DFT results

cubic FeAl (space group Pm-3m, cubic) / r2SCAN+rVV10 / elastic stiffness coefficient c33: 271 GPa / elastic stiffness coefficient c44: 112 GPa / elastic stiffness coefficient c66: 150 GPa